NbCu2KSe4 (space group #40), temperature: 300, mass of: K, mass: 132.9 by Boltzmann equation in PET-MAD, on a structure that the potential relaxed and DFT didn't, with K's mass set to 132.9 => proportion of lattice thermal conductivity due to intermode tunnelling at 300 K (Boltzmann transport, ML interatomic potential, modified mass for one element) 25.01 %, 4ph share of the total scattering rate of heat-carrying phonons at 300 K (phonon BTE with an ML potential, mass substitution on one element) 18.7 %, Λ50 at 300 K (phonon BTE, MLIP, mass of one element changed) 3.0 nm, phonon BTE thermal conductivity in the a direction at 300 K from an ML potential with a modified mass for one atomic species 0.28 W/m·K, b-axis lattice thermal conductivity κ_lat at 300 K with mass substitution on one element (machine-learned interatomic potential, phonon BTE) 0.16 W/m·K, phonon thermal conductivity in the c direction at 300 K from the Boltzmann transport equation using a machine-learned interatomic potential, with one element's mass altered 0.59 W/m·K
TiGeSi (space group #63) by DFT (r2SCAN) => bulk modulus K 125 GPa
Mo5LaO8 (space group #14) by hybrid DFT (HSE06) => calculated bandgap energy 0.2 eV
In3Pd2Ba (space group #191) by DFT (r2SCAN) => magnetization M 0.0 Bohr magnetons per atom
MoK2F5 (space group #15) by r²SCAN+U => volume per atom 18 Å3/atom
La3TeS2 (space group #164) by r²SCAN+rVV10, for the best-conducting or the mean polarisation (remark: above a zero of ε1 at 2.15 eV that is too damped to count) => Epl of the lowest plasmon mode (best-conducting or average polarization) 11.48 eV
Zn2SiO4-III by DD-r²SCANH with spin-orbit coupling => calculated bandgap energy 6.6 eV [experimental value: Zn2SiO4 (willemite, R-3): band gap = 5.4 eV]
Ti4Zn2O (space group C2/m) by DFT (PBEsol) => magnetization M 0.0 Bohr magnetons per atom
ordered Bi2Te1.5S1.5 (space group #160) by AMSET without the carriers' screening of phonons (r²SCAN's bands fitted to HSE06's, with spin-orbit coupling) => ratio of POP to total scattering rate for holes in the pristine crystal at T = 600 K 87 %, ratio of the maximum p-type power factor along the best axis to the worst-axis power factor at the same carrier concentration (AMSET, 600 K) 2.4, maximum p-type power factor along the best axis at 600 K from AMSET 6.3 μW/(cm K²), AMSET electrical conductivity at 600 K for a hole concentration of 10¹⁹ cm⁻³ 73 S/cm, AMSET-calculated mobility at 600 K for a hole concentration of 10¹⁹ cm⁻³ 22 cm²/Vs
BaSr2Y2Cu2PtO10 (space group Cm) by r²SCAN+U => crystallographic density Dx 6.51 g/cc, decomposition energy ΔEd (compound minus competing phases) 14 meV atom⁻¹
TaNdCa2O6 (space group #4) by hybrid DFT (HSE06) (remark: 4f levels left out) => calculated bandgap energy 6.1 eV
ScHfMo4 (space group F-43m) by DFT (r2SCAN) => bulk modulus K 186 GPa
ordered ZnSe0.2S0.8 (space group #82), temperature: 300 by DFT (r2SCAN) => κL along the highest-κ direction at 300 K (r2SCAN, BTE) 23.78 W/m·K, isotopically pure average lattice thermal conductivity at 300 K (r2SCAN, BTE) 24.64 W/m·K, τ_4ph⁻¹/τ_tot⁻¹ for heat-carrying modes (r2SCAN-BTE, T = 300 K) 15.4 %, phonon mean-free-path at a normalised accumulated thermal conductivity of 0.5 at 300 K (Peierls–Boltzmann equation, r²SCAN) 249.0 nm, lattice thermal conductivity κa at 300 K from r2SCAN BTE calculations 23.78 W/m·K, lattice thermal conductivity along the b axis at 300 K (BTE, r2SCAN) 23.78 W/m·K
thortveitite-type Y2Si2O7 by DFT (r2SCAN) => crystallographic density Dx 4.00 g/cc, decomposition energy ΔEd (compound minus competing phases) -23 meV atom⁻¹, cohesion energy 6.89 eV atom⁻¹ [experimental value: density = 4.02 g/cm³ (β, theoretical (X-ray) density)]
Bi5Sn2Ba4 (space group #10) by r²SCAN+rVV10, with independent particles => optical constant k of the film at 193 nm 1.76, refractive index n of the film at 193 nm 1.05
RhSbAs (space group #14) by r²SCAN+rVV10 => ΔEf -0.6 eV atom⁻¹
HAsO2 (space group Pna21) by r²SCAN+rVV10 => crystallographic density Dx 3.63 g/cc, decomposition energy ΔEd (compound minus competing phases) 17 meV atom⁻¹, cohesion energy 3.97 eV atom⁻¹
Y4AsTe3 (space group #65), gap: HSE06 by PBEsol, with independent particles => thickness needed to block 193 nm light to OD 3 51 nm, refractive index n of the film at 193 nm 1.60, optical constant k of the film at 193 nm 2.13
Li2CuW2O8 (space group P-1) by r²SCAN+U => calculated direct gap Eg^dir 2.38 eV
Zn2CdTe3 (space group #9), (010) surface by r²SCAN+rVV10 => E_vac − E_VBM 5.4 eV
FeBiO4 (space group #109) by Boltzmann equation in r²SCAN+U => κC/(κP + κC) at T = 300 K (r2SCAN+U phonon BTE) 3.68 %, mean fractional phonon linewidth ⟨Γ/ω⟩ at T = 300 K from r²SCAN+U 1.8 %
ZnCu2GeTeS3 (space group #8) by hybrid DFT (HSE06) => calculated bandgap energy 1.1 eV
Ga2Cu2Er (space group #139) by DFT (r2SCAN) => bulk modulus K 106 GPa
In2Zn5Te8 (space group #5) by r²SCAN+rVV10 => calculated bandgap energy 1.4 eV